Calculated properties

## C10H4F2O2Se (Pnma)
rVV10 results
electron effective mass: 2.28 electron masses

## CuPS3 (P4_2/mnm), at 4 GPa
LDA results
remark: doubtful: the result may have an error that comes from the set-up or the analysis
electron effective mass: 4.79 electron masses